{"compound": "calcite-type InBO3(10-14) surface", "method": "r2SCAN meta-GGA", "surface energy [J/m²]": 0.9}
{"compound": "orthorhombic LaAu(111) surface", "space_group": "Cmcm", "method": "r2SCAN meta-GGA", "surface energy [J/m²]": 0.8}